Computed values

DFT-PBEsol run on Cl solute at the Σ5(310)[001] STGB in fcc Cu, one solute per 0.81 nm² of boundary area (remark: only its sign in r2SCAN was checked against measurements) finished: ΔW_sep per solute atom (Rice-Wang), as-cleaved solute site, negative for embrittlement = -2.58 eV